Relaxed structures from a DFT study of Ru(Me-amd)2(CO)2 adsorbed on Ru(10-15) precovered with 10.6 B per nm²

They can include metastable forms and reference structures, such as a clean host or a free molecule. Learned potentials proposed many of the starting structures, and made any amorphous part.

A slab (B18C10H18N4O2Ru101), relaxed in rev-vdW-DF2 with the first 50 atoms held:
153
Lattice="14.2115 0 0 -6.4626 11.9131 0 0 0 27.5" pbc="T T F"
Ru 7.378 0.919 6
Ru 6.086 3.301 6
Ru 4.793 5.684 6
Ru 3.501 8.067 6
Ru 2.208 10.449 6
Ru 0.273 0.148 6.134
Ru -1.02 2.53 6.134
Ru -2.312 4.913 6.134
Ru -3.605 7.296 6.134
Ru -4.897 9.678 6.134
Ru 4.793 1.058 6.803
Ru 3.501 3.441 6.803
Ru 2.208 5.824 6.803
Ru 0.916 8.206 6.803
Ru -0.377 10.589 6.803
Ru 11.899 0.287 6.937
Ru 10.607 2.67 6.937
Ru 9.314 5.053 6.937
Ru 8.022 7.435 6.937
Ru 6.729 9.818 6.937
Ru 2.208 1.198 7.607
Ru 0.916 3.581 7.607
Ru -0.377 5.963 7.607
Ru -1.669 8.346 7.607
Ru -2.962 10.729 7.607
Ru 9.314 0.427 7.741
Ru 8.022 2.81 7.741
Ru 6.729 5.192 7.741
Ru 5.437 7.575 7.741
Ru 4.144 9.957 7.741
Ru -0.377 1.338 8.41
Ru -1.669 3.72 8.41
Ru -2.962 6.103 8.41
Ru -4.254 8.485 8.41
Ru -5.547 10.868 8.41
Ru 6.729 0.567 8.544
Ru 5.437 2.949 8.544
Ru 4.144 5.332 8.544
Ru 2.852 7.714 8.544
Ru 1.559 10.097 8.544
Ru 11.25 1.477 9.214
Ru 9.957 3.86 9.214
Ru 8.665 6.242 9.214
Ru 7.372 8.625 9.214
Ru 6.08 11.008 9.214
Ru 4.144 0.706 9.348
Ru 2.852 3.089 9.348
Ru 1.559 5.471 9.348
Ru 0.267 7.854 9.348
Ru -1.026 10.237 9.348
Ru 8.63 1.591 10
Ru 7.329 3.983 10.003
Ru 6.052 6.354 10.01
Ru 4.76 8.746 10.002
Ru 3.453 11.124 10.017
Ru -2.328 7.989 10.145
Ru 1.551 0.838 10.152
Ru 0.252 3.234 10.162
Ru -1.018 5.591 10.15
Ru -3.645 10.354 10.152
Ru 6.083 1.76 10.879
Ru 4.784 4.125 10.865
Ru 10.58 5.731 10.942
Ru 3.535 6.545 10.883
Ru 2.215 8.914 10.916
Ru 0.899 11.282 10.868
Ru 13.162 0.959 10.958
Ru 11.907 3.382 10.978
Ru 9.31 8.139 10.988
Ru 7.997 10.509 10.995
Ru 3.488 1.867 11.597
Ru 9.291 3.492 11.617
Ru 2.193 4.265 11.624
Ru 0.899 6.68 11.619
Ru 6.707 8.252 11.621
Ru -0.392 9.046 11.576
Ru 5.434 10.639 11.616
Ru -1.755 11.413 11.643
Ru 10.584 1.134 11.666
Ru 8.036 5.888 11.653
Ru 0.829 2.001 12.475
Ru -0.376 4.429 12.482
Ru -1.746 6.72 12.459
Ru -2.984 9.08 12.502
Ru -4.422 11.574 12.508
Ru 3 10.865 12.622
Ru 8.118 1.346 12.675
Ru 6.869 3.74 12.652
Ru 5.61 6.089 12.663
B 2.74 7.191 12.829
B 6.239 0.331 12.891
B 3.553 5.617 12.873
Ru 4.407 8.567 12.918
B 5.677 2.049 13.043
B 0.942 10.851 13.03
Ru 12.433 2.139 13.178
Ru 11.064 4.455 13.209
Ru 9.869 6.868 13.181
Ru 8.454 9.199 13.265
Ru 7.167 11.597 13.254
B 11.4 0.258 13.42
B 10.235 2.342 13.399
Ru 4.09 3.639 13.419
B 8.845 4.922 13.407
B 7.741 7.025 13.428
Ru 1.36 8.598 13.518
B 2.598 1.967 13.629
B 1.727 3.524 13.642
B 0.008 6.735 13.627
B -0.907 8.288 13.565
B 6.326 9.599 13.6
B -2.849 10.836 13.554
B 8.845 3.258 13.742
B 6.335 7.879 13.756
B 4.892 10.537 13.772
Ru 1.724 5.581 13.93
Ru 4.305 0.833 14.04
Ru -0.815 10.329 14.085
C 0.283 9.836 15.585
O 1.304 9.15 15.665
H -4.045 9.137 15.805
H 6.534 3.511 15.92
H 8.539 0.604 15.973
H 4.762 3.556 15.966
H -2.699 8.012 16.023
N 4.429 0.88 16.164
C 5.604 1.624 16.39
H 2.894 2.345 16.379
C 5.653 3.117 16.446
H 2.387 0.653 16.572
H 8.164 2.217 16.645
C -3.366 8.699 16.565
N 6.582 0.804 16.663
C 7.983 1.139 16.762
C 3.19 1.369 16.793
Ru -0.93 10.951 16.841
N -2.584 9.707 17.233
H -3.971 8.111 17.276
H 5.688 3.462 17.494
H 8.375 0.806 17.736
H 3.305 1.451 17.885
C 0.18 10.007 17.971
C -2.911 10.316 18.361
H -5.02 10.002 18.587
N -2.03 11.298 18.606
O 0.862 9.503 18.759
C -4.107 9.979 19.2
H -4.016 8.965 19.618
H 5.058 1.067 19.665
C 4.676 0.052 19.855
H -4.229 10.684 20.03
H 3.757 0.151 20.456
H -1.034 11.439 20.472

A slab (B18C10H18N4O2Ru101), relaxed in rev-vdW-DF2 with the first 50 atoms held:
153
Lattice="14.2115 0 0 -6.4626 11.9131 0 0 0 27.5" pbc="T T F"
Ru 7.378 0.919 6
Ru 6.086 3.301 6
Ru 4.793 5.684 6
Ru 3.501 8.067 6
Ru 2.208 10.449 6
Ru 0.273 0.148 6.134
Ru -1.02 2.53 6.134
Ru -2.312 4.913 6.134
Ru -3.605 7.296 6.134
Ru -4.897 9.678 6.134
Ru 4.793 1.058 6.803
Ru 3.501 3.441 6.803
Ru 2.208 5.824 6.803
Ru 0.916 8.206 6.803
Ru -0.377 10.589 6.803
Ru 11.899 0.287 6.937
Ru 10.607 2.67 6.937
Ru 9.314 5.053 6.937
Ru 8.022 7.435 6.937
Ru 6.729 9.818 6.937
Ru 2.208 1.198 7.607
Ru 0.916 3.581 7.607
Ru -0.377 5.963 7.607
Ru -1.669 8.346 7.607
Ru -2.962 10.729 7.607
Ru 9.314 0.427 7.741
Ru 8.022 2.81 7.741
Ru 6.729 5.192 7.741
Ru 5.437 7.575 7.741
Ru 4.144 9.957 7.741
Ru -0.377 1.338 8.41
Ru -1.669 3.72 8.41
Ru -2.962 6.103 8.41
Ru -4.254 8.485 8.41
Ru -5.547 10.868 8.41
Ru 6.729 0.567 8.544
Ru 5.437 2.949 8.544
Ru 4.144 5.332 8.544
Ru 2.852 7.714 8.544
Ru 1.559 10.097 8.544
Ru 11.25 1.477 9.214
Ru 9.957 3.86 9.214
Ru 8.665 6.242 9.214
Ru 7.372 8.625 9.214
Ru 6.08 11.008 9.214
Ru 4.144 0.706 9.348
Ru 2.852 3.089 9.348
Ru 1.559 5.471 9.348
Ru 0.267 7.854 9.348
Ru -1.026 10.237 9.348
Ru 8.63 1.591 10
Ru 7.329 3.983 10.003
Ru 6.052 6.354 10.01
Ru 4.76 8.746 10.002
Ru 3.453 11.124 10.017
Ru -2.328 7.989 10.146
Ru 1.551 0.838 10.152
Ru 0.252 3.235 10.162
Ru -1.018 5.591 10.151
Ru -3.645 10.355 10.152
Ru 6.083 1.76 10.879
Ru 4.783 4.125 10.865
Ru 10.58 5.732 10.942
Ru 3.536 6.545 10.883
Ru 2.215 8.914 10.916
Ru 0.899 11.282 10.867
Ru 13.162 0.959 10.958
Ru 11.907 3.382 10.978
Ru 9.31 8.139 10.988
Ru 7.997 10.509 10.995
Ru 3.488 1.868 11.597
Ru 9.291 3.492 11.617
Ru 2.192 4.265 11.624
Ru 0.899 6.68 11.62
Ru 6.707 8.253 11.621
Ru -0.392 9.046 11.576
Ru 5.434 10.639 11.616
Ru -1.754 11.413 11.642
Ru 10.584 1.134 11.666
Ru 8.036 5.889 11.653
Ru 0.829 2.002 12.475
Ru -0.376 4.429 12.482
Ru -1.745 6.72 12.46
Ru -2.984 9.08 12.502
Ru -4.422 11.574 12.509
Ru 3 10.865 12.622
Ru 8.119 1.346 12.676
Ru 6.869 3.74 12.651
Ru 5.61 6.089 12.663
B 2.739 7.192 12.828
B 6.239 0.333 12.89
B 3.553 5.619 12.873
Ru 4.406 8.567 12.918
B 5.673 2.051 13.04
B 0.942 10.853 13.03
Ru 12.433 2.139 13.178
Ru 11.064 4.456 13.209
Ru 9.869 6.868 13.181
Ru 8.454 9.199 13.265
Ru 7.167 11.597 13.254
B 11.4 0.257 13.42
B 10.235 2.342 13.399
Ru 4.088 3.64 13.419
B 8.845 4.922 13.407
B 7.741 7.025 13.429
Ru 1.36 8.599 13.518
B 2.597 1.967 13.628
B 1.726 3.524 13.642
B 0.009 6.736 13.627
B -0.908 8.288 13.566
B 6.326 9.599 13.599
B -2.848 10.838 13.553
B 8.845 3.259 13.742
B 6.335 7.88 13.756
B 4.892 10.537 13.772
Ru 1.724 5.581 13.93
Ru 4.305 0.834 14.041
Ru -0.814 10.33 14.084
C 0.286 9.842 15.584
O 1.308 9.158 15.664
H -4.002 9.129 15.784
H 6.598 3.505 15.921
H 8.567 0.566 15.977
H 4.825 3.571 15.953
H -2.659 8.015 16.064
N 4.458 0.898 16.162
C 5.642 1.63 16.386
H 2.939 2.38 16.381
C 5.707 3.122 16.439
H 2.416 0.694 16.587
H 8.213 2.189 16.634
C -3.348 8.706 16.573
N 6.611 0.799 16.657
C 8.016 1.115 16.759
C 3.229 1.402 16.799
Ru -0.923 10.959 16.841
N -2.59 9.731 17.243
H -3.969 8.124 17.271
H 5.738 3.467 17.488
H 8.399 0.785 17.737
H 3.354 1.489 17.889
C 0.175 10 17.972
C -2.898 10.34 18.377
N -2.012 11.322 18.607
H -4.813 9.43 18.753
O 0.849 9.49 18.762
C -4.054 10.021 19.276
H -4.526 10.944 19.639
H 5.1 1.065 19.694
C 4.689 0.058 19.866
H -3.716 9.451 20.156
H 3.758 0.172 20.447
H -1.049 11.42 20.497

A slab (B18Ru100), relaxed in rev-vdW-DF2 with the first 50 atoms held:
118
Lattice="14.2115 0 0 -6.4626 11.9131 0 0 0 27.5" pbc="T T F"
Ru 7.378 0.919 6
Ru 6.086 3.301 6
Ru 4.793 5.684 6
Ru 3.501 8.067 6
Ru 2.208 10.449 6
Ru 0.273 0.148 6.134
Ru -1.02 2.53 6.134
Ru -2.312 4.913 6.134
Ru -3.605 7.296 6.134
Ru -4.897 9.678 6.134
Ru 4.793 1.058 6.803
Ru 3.501 3.441 6.803
Ru 2.208 5.824 6.803
Ru 0.916 8.206 6.803
Ru -0.377 10.589 6.803
Ru 11.899 0.287 6.937
Ru 10.607 2.67 6.937
Ru 9.314 5.053 6.937
Ru 8.022 7.435 6.937
Ru 6.729 9.818 6.937
Ru 2.208 1.198 7.607
Ru 0.916 3.581 7.607
Ru -0.377 5.963 7.607
Ru -1.669 8.346 7.607
Ru -2.962 10.729 7.607
Ru 9.314 0.427 7.741
Ru 8.022 2.81 7.741
Ru 6.729 5.192 7.741
Ru 5.437 7.575 7.741
Ru 4.144 9.957 7.741
Ru -0.377 1.338 8.41
Ru -1.669 3.72 8.41
Ru -2.962 6.103 8.41
Ru -4.254 8.485 8.41
Ru -5.547 10.868 8.41
Ru 6.729 0.567 8.544
Ru 5.437 2.949 8.544
Ru 4.144 5.332 8.544
Ru 2.852 7.714 8.544
Ru 1.559 10.097 8.544
Ru 11.25 1.477 9.214
Ru 9.957 3.86 9.214
Ru 8.665 6.242 9.214
Ru 7.372 8.625 9.214
Ru 6.08 11.008 9.214
Ru 4.144 0.706 9.348
Ru 2.852 3.089 9.348
Ru 1.559 5.471 9.348
Ru 0.267 7.854 9.348
Ru -1.026 10.237 9.348
Ru 8.624 1.586 10.002
Ru 7.329 3.982 10.005
Ru 6.049 6.351 10.011
Ru 4.755 8.747 10.005
Ru 3.457 11.129 10.007
Ru 1.543 0.835 10.145
Ru -2.329 7.983 10.14
Ru 0.252 3.237 10.164
Ru -1.015 5.597 10.159
Ru -3.635 10.364 10.162
Ru 6.072 1.763 10.885
Ru 4.784 4.119 10.851
Ru 10.584 5.733 10.945
Ru 3.535 6.546 10.885
Ru 2.202 8.914 10.873
Ru 0.896 11.276 10.874
Ru 13.162 0.959 10.957
Ru 11.906 3.386 10.981
Ru 9.306 8.142 10.983
Ru 7.999 10.509 10.991
Ru 3.468 1.853 11.575
Ru 9.293 3.489 11.613
Ru 2.199 4.258 11.626
Ru 0.904 6.683 11.621
Ru 6.711 8.257 11.619
Ru -0.429 9.05 11.575
Ru 5.432 10.643 11.615
Ru -1.749 11.402 11.64
Ru 10.582 1.132 11.667
Ru 8.039 5.89 11.652
Ru 0.824 2 12.471
Ru -0.378 4.429 12.488
Ru -1.734 6.733 12.465
Ru -2.994 9.096 12.507
Ru -4.389 11.567 12.51
Ru 3.003 10.847 12.622
Ru 8.1 1.336 12.668
Ru 6.881 3.747 12.663
Ru 5.61 6.081 12.657
B 3.557 5.586 12.859
B 2.754 7.166 12.861
Ru 4.395 8.557 12.889
B 6.243 0.315 13.04
B 5.791 2.035 13.174
Ru 12.431 2.135 13.176
Ru 11.057 4.456 13.211
Ru 9.874 6.876 13.176
B 0.994 10.923 13.176
Ru 7.169 11.601 13.245
Ru 8.462 9.206 13.256
B 11.395 0.247 13.413
B 10.229 2.344 13.393
Ru 4.137 3.605 13.401
B 8.844 4.928 13.404
B 7.739 7.033 13.419
Ru 1.365 8.654 13.438
B 1.697 3.543 13.63
B 0.027 6.697 13.634
B -0.812 8.239 13.644
B 6.32 9.591 13.579
B 2.58 2.026 13.655
B 8.853 3.268 13.744
B 6.324 7.873 13.748
B -2.916 10.77 13.71
B 4.894 10.529 13.768
Ru 4.246 0.834 13.921
Ru 1.733 5.582 13.942
Ru -0.872 10.293 13.924
